DFT results

formula	space group	method	remark	photon energy at which the direct absorption coefficient reaches 1 μm⁻¹ [eV]	calculated energy difference ΔE (absorption onset minus band gap) [eV]	photon energy at which the direct absorption coefficient reaches 10 μm⁻¹ [eV]	direct-transition absorption coefficient α(589 nm) [per μm]	theoretical maximum power conversion efficiency of a 0.5 μm thick solar cell from direct absorption [%]
triclinic C9H7CrNO3	P-1, No. 2	r²SCAN+rVV10 shifted to the HSE06 gap	-	4.08	0.04	4.13	0.00	0.0
TmInSnCl6	P312	r²SCAN+rVV10 shifted to the HSE06 gap	4f levels left out	4.09	0.03	4.52	0.00	0.0
CsLuF4	Cmcm	r²SCAN shifted to the HSE06 gap	-	8.41	0.23	10.34	0.00	0.0
monoclinic SrNiCo2F8	P2/m, No. 10	r²SCAN+U shifted to the HSE06 gap	-	5.62	0.47	6.49	0.00	0.0
monoclinic Cu3(PO4)2·H2O	C2/c, No. 15	r²SCAN shifted to the HSE06 gap	-	3.75	0.02	4.19	0.00	0.4
monoclinic AlNbO4	-	r²SCAN shifted to the HSE06 gap	-	5.37	0.25	5.68	0.00	0.0
monoclinic Li2MgPt2O6	C2/m, No. 12	r²SCAN shifted to the HSE06 gap	-	4.04	0.29	4.23	0.00	0.0
YbAgF4	I4/mcm	r²SCAN shifted to the HSE06 gap	-	3.79	0.00	3.79	0.00	0.3
monoclinic AgScP2O7	P21/c, No. 14	r²SCAN shifted to the HSE06 gap	-	5.97	0.67	6.53	0.00	0.0
tetragonal Ba2Fe2OSe2F2	I4/mmm, No. 139	r²SCAN shifted to the HSE06 gap	-	3.32	0.23	3.38	0.00	1.8
trigonal NaTl3Be2F8	P-3m1, No. 164	r²SCAN shifted to the HSE06 gap	-	5.38	0.12	5.54	0.00	0.0
triclinic C15H10Br2O	P-1, No. 2	r²SCAN+rVV10 shifted to the HSE06 gap	-	4.81	0.05	4.87	0.00	0.0
monoclinic CuMgCoF6	C2/c, No. 15	r²SCAN+U shifted to the HSE06 gap	-	4.04	0.79	4.14	0.00	0.0
KNaS2O7	P-1	r²SCAN shifted to the HSE06 gap	-	8.60	1.09	9.25	0.00	0.0
RbBeCl3	Cmc21	r²SCAN+rVV10 shifted to the HSE06 gap	-	7.21	0.30	7.97	0.00	0.0
triclinic C6H6CoNO3P	P-1, No. 2	r²SCAN+rVV10 shifted to the HSE06 gap	-	4.05	0.09	4.19	0.00	0.0
Rb2Mg3Br8	C2/m	r²SCAN+rVV10 shifted to the HSE06 gap	-	5.23	0.10	6.38	0.00	0.0
monoclinic Pm2MnCl8	C2/m, No. 12	r²SCAN+U+rVV10 shifted to the HSE06 gap	4f levels left out	5.34	1.08	5.89	0.00	0.0
tetragonal MgMn2F6	P42/mnm, No. 136	r²SCAN+U shifted to the HSE06 gap	-	6.35	1.14	8.40	0.00	0.0
trigonal YbTiSbO6	P312, No. 149	r²SCAN shifted to the HSE06 gap	-	4.62	0.08	4.67	0.00	0.0
monoclinic BiMgF5	P21/c, No. 14	r²SCAN shifted to the HSE06 gap	-	6.84	0.41	7.01	0.00	0.0
C16H12BrNO2	P-1	r²SCAN+rVV10 shifted to the HSE06 gap	-	3.79	0.05	3.79	0.00	0.3
trigonal Ra3CaU2O9	P-3m1, No. 164	r²SCAN+U shifted to the HSE06 gap	-	5.23	1.35	5.48	0.00	0.0
monoclinic RbSr2PuBr8	P2/m, No. 10	r²SCAN+rVV10 shifted to the HSE06 gap	-	5.00	1.58	5.94	0.00	0.1
monoclinic C3H2AgN3O3	P21/c, No. 14	r²SCAN+rVV10 shifted to the HSE06 gap	-	3.90	0.40	4.05	0.00	0.1
monoclinic LiVF6	C2/m, No. 12	r²SCAN shifted to the HSE06 gap	-	5.02	0.13	5.31	0.00	0.0
rhombohedral RbK2PuI6	R3, No. 146	r²SCAN+rVV10 shifted to the HSE06 gap	-	4.10	1.11	5.39	0.00	0.5
KPbScBr6	P-31c	r²SCAN+rVV10 shifted to the HSE06 gap	-	4.30	0.00	4.30	0.00	0.0
rhombohedral Co2ScSnO6	R3, No. 146	r²SCAN+U shifted to the HSE06 gap	-	3.95	0.19	4.05	0.00	0.0
CsLiBeH4	P21/m	r²SCAN shifted to the HSE06 gap	-	5.55	0.31	5.89	0.00	0.0
monoclinic C14H20N2NaO2P	Cc, No. 9	r²SCAN+rVV10 shifted to the HSE06 gap	-	3.85	0.00	3.86	0.00	0.2
orthorhombic Fr3KCl4	Cmmm, No. 65	r²SCAN+rVV10 shifted to the HSE06 gap	-	5.68	0.21	6.57	0.00	0.0